DFT results

hydroxylated m-HfO2(001) (7.6 bridging OH/nm²) after adsorption of 1.9 HCl/nm², 1.05 nm² surface cell by r²SCAN+rVV10 (remark: from a provisional projection) -> mean Cl-Hf ICOHP for added Cl bonded to 1 Hf -3.58 eV, average covalent bond order ICOBI between Cl and Hf for newly added Cl bonded to 1 Hf 0.56